Calculated properties

ordered SnS₀.₆Se₀.₄ (space group R3̄m, rhombohedral)
functional: PET-MAD-S 1.6 (machine-learned potential)
lowest optical phonon at the zone centre (negative if imaginary): -57.68 cm⁻¹

YScB₄ (space group Pmma, orthorhombic), 2/2 SL
functional: HSE06 hybrid DFT
density of states within about 0.4 eV of the Fermi level: 0.241 states/eV per atom